Calculated properties

Si3GeSn2 (Imm2) by MACE-MPA-0 (machine-learned potential) (remark: without LO-TO splitting) => highest zone-center phonon 382 cm⁻¹
AuNi2 (I4/mmm), non-spin-polarized by DFT (PBEsol) => energy relative to the ferromagnetic start 17.84 meV per Ni atom
Sr2ZrSnO6 (P4mm) by MACE-MPA-0+D3(BJ) (machine-learned potential) => volume 14 Å³ per atom
gallium(III) nitride, under biaxial strain of -1.5% in the (0001) plane by PET-OMat-S (machine-learned potential) => energy relative to the unstrained cell 6.851 meV/atom, mean in-plane stress, positive in tension -6.329 GPa
ordered Mo0.75W0.25S2 (Imm2), uniaxially strained by +0.5% along [100] by DFT (r2SCAN) (remark: doubtful) => electron effective mass 0.58 electron masses
Ta5W5N12 (P321), [11-20], [1-100] shear strain component = +1.5% by MACE-MPA-0 (machine-learned potential) => energy relative to the unstrained cell 0.766 meV/atom, shear stress 1.496 GPa
ordered HfSnS3.5Se0.5 (Cm) by SevenNet-l3i5 (machine-learned potential) (remark: without LO-TO splitting) => highest zone-center phonon 309 cm⁻¹
manganese diiodide (C2/m) by DFT-LDA => hole mass (harmonic mean over directions) 0.639 m_e, largest spin moment on one atom 4.165 μB; vs observed: MnI2 (trigonal, P-3m1): ordered moment = 4.6 μB (for Mn, 1.3 K)
lanthanum orthotantalate (P2/c) by DFT (PBE) => theoretical smallest direct gap 4.234 eV
Zn6SeTe5 (P3m1) by PBE0@PBE => theoretical band gap 2.3 eV
ordered W0.75Mo0.25S1.75Se0.25 (P3m1), under biaxial strain of -1% in the (0001) plane by GFN1-xTB (tight binding) => energy relative to the unstrained cell 2.432 meV/atom, mean in-plane stress, positive in tension -2.280 GPa
Li2AlPTe (P4/mmm) by PW91 => density of states within about 0.2 eV of the Fermi level 0.185 states/eV per atom
VTiSi2 (Cmmm) by PET-MAD-S 1.6 (machine-learned potential) (remark: without LO-TO splitting) => highest zone-center phonon 378 cm⁻¹
Mn2Rh2SbPb3 (Pm) by MACE-MPA-0 (machine-learned potential) => shear modulus (Hill average) 21.98 GPa, Young's modulus (Hill average) 59.35 GPa, highest zone-centre vibration of the computed cell 210.1 cm⁻¹
ordered Hg0.375Zn0.625O (Pm) by MACE-MPA-0+D3(BJ) (machine-learned potential) => volume 14 Å³ per atom
ordered HgSe0.25Te0.75 (I-42m) by PET-MAD-S 1.6 (machine-learned potential) => lowest optical phonon at the zone centre (negative if imaginary) 24.66 cm⁻¹
MgP2Mo2O10 (P1) by DFT (PBE) => largest spin moment on one atom 1.752 μB
dicopper oxide (Pn-3m) by PW91 => lowest optical phonon at the zone centre (negative if imaginary) 66.66 cm⁻¹
ZnSnO2 (P4mm) by rSCAN => theoretical smallest direct gap 2.158 eV
Dy2V12AlSn11 (P-6m2) by DFT (PBE) => volume 19 Å³ per atom
tetragonal perovskite lead titanium oxide, under biaxial strain of +2.4% in the (100) plane by GW (G₀W₀@PBE) (remark: doubtful: the step to a band edge, which was taken from another method's bands, may not hold here) => theoretical band gap 3.6 eV
indium oxide fluoride (Fddd) by DFT (PBEsol) => lowest optical phonon at the zone centre (negative if imaginary) -39.23 cm⁻¹
AlAg3 (Pm-3m) by DFT (PBEsol) => volume 16 Å³ per atom
Mo4Re (C2/m), +1% biaxial strain in the (001) plane, other dimensions held by DFT (PBE) => density of states within about 0.2 eV of the Fermi level 0.837 states/eV per atom